Computed values

interstitial O near the interface of amorphous Al2O3 on amorphous InGa3Zn2O8, 2.2 Å into the amorphous InGa3Zn2O8 from interface 1, bonded to 1 Al + 1 In + 1 Zn at charge +2, bonded to 2 Al + 1 Ga + 1 Zn at charge -2 by TASK (remark: one site in one model; shallow levels aren't counted; the defect moves or rebonds away from this site; its depth differs with its charge) → lowest-formation-energy charge state with the Fermi level at the valence band edge of amorphous InGa3Zn2O8 2 e, stable charge state with the Fermi level at the conduction band minimum of a-InGa3Zn2O8 -2 e
O vacancy with added S near the amorphous HfO2/amorphous InGa3Zn2O8 interface, d_int = 0.7 Å (in a-InGa3Zn2O8, from interface #1) by HSE06 (remark: one site in one model; shallow levels aren't counted; includes a wider rearrangement of the stack; a more oxidized form may be more stable) → lowest-formation-energy charge state with the Fermi level at the valence band edge of amorphous InGa3Zn2O8 6 e